Computed values

| Formula | Case | Functional | Remark | Result |
|---|---|---|---|---|
| interstitial O$_2$ molecule in amorphous In-Ga-Zn oxide (In:Ga:Zn = 5:1:3) | at a site beside a void where it rests at charge 0 as a triplet O2 molecule, with O bonded to Zn at 2.18 Å, Zn at 2.28 Å, and O bonded to In at 2.60 Å | HISS | a learned potential made the glass; not checked against measurements, and a related check on crystals missed; one site in one model | trap depth E$_c$ − E$_t$ (2-/1-) 0.58 eV |
| interstitial O in amorphous Ga-Zn oxide (Ga:Zn = 1:2) | at a site where it rests at charge 0 as a peroxide ion, with O bonded to Ga at 1.86 Å, Zn at 2.09 Å, and O bonded to Zn at 1.91 Å, Zn at 2.12 Å | HISS | a learned potential made the glass; not checked against measurements, and a related check on crystals missed; one site in one model | trap depth E$_c$ − E$_t$ (2-/0) 1.70 eV; trap level E$_t$ − E$_v$ (2-/0) 1.96 eV |
| H at an interstitial site in amorphous In-Sn-Zn oxide (In:Sn:Zn = 1:1:1 at. ratio) | structure 6, 150 atoms per cell | HSE06 (relaxed in HSE06) | a learned potential made the glass; not checked against measurements; the RPA puts such levels lower in energy | charge transition level ε(+1/-1) below the CBM using the lowest-energy site of each charge state (-1 state restricted to the hydride) -1.32 eV; energy separation E$_C$ − E$_T$ for the +1/-1 transition between the lowest-energy sites of the two charge states -0.80 eV |
| interstitial oxygen in amorphous InGaZnO$_4$ quenched at 270 K/ps | where, in charge state 0, a peroxide bond joins an O lying 1.94 and 1.98 Å from two Zn atoms to an O lying 1.93 Å from Zn and 2.15 Å from In | DD-PBE0 | a learned potential made the glass; not checked against measurements, and a related check on crystals missed; one site in one model; includes a lasting rearrangement of the glass | trap depth E$_c$ − E$_t$ (2-/0) 1.25 eV |
| trigonal tellurium | substitutional arsenic | HSE06 + a hydrogenic model with r2SCAN's band mass | an unsure finite-size correction; spin-orbit coupling matters here, and is left out; this method missed its lab check | trap depth E$_c$ − E$_t$ (1-/0) 0.61 eV |
| Cl_O defect in a-In-Ga-Zn-O with a cation ratio of In:Ga:Zn = 2:3:1 | per-site values, averaged | DD-PBE0 | a learned potential made the glass; not checked against measurements; some of its traps are shallow in r2SCAN, and may ionise in a larger cell | trap depth E$_c$ − E$_t$ (1-/1+) -0.13 eV |
| oxygen vacancy in amorphous gallium–tin oxide (Ga:Sn atomic ratio 1:1) | per-site values, averaged | HISS | a learned potential made the glass; not checked against measurements; some of its traps are shallow in r2SCAN, and may ionise in a larger cell; at some sites another trap is over 1 eV lower | trap depth E$_c$ − E$_t$ (0/2+) 0.24 eV; E$_C$ − ε(+2/0) after any downhill hop in each charge state 0.16 eV; E$_{CBM}$ − E(+2/0) with both charge states at the same site 0.49 eV |
| hydrogen interstitial (H_i) in amorphous SnO$_2$ | structure 5, 156 atoms per cell | r2SCAN meta-GGA | a learned potential made the glass; not checked against measurements; the RPA puts such levels lower in energy; the trap may ionise in a larger cell | energy separation E$_C$ − E$_T$ for the +1/-1 transition between the lowest-energy sites of the two charge states -0.80 eV |